When Pd on Mo's site in 3R-MoS2 (R3m) is calculated with DD-RSH-CAM, the distance between Pd and its nearest neighbor S in the 0 charge state is 2.31 angstrom, the off-center displacement of Pd (charge state 0) is 0.53 angstrom, the distance between Pd and its nearest neighbor S in the -1 charge state is 2.31 angstrom, the off-center displacement of Pd (charge state -1) is 0.58 angstrom, the distance between Pd and its nearest neighbor S in the -2 charge state is 2.31 angstrom and the off-center displacement of Pd (charge state -2) is 0.61 angstrom.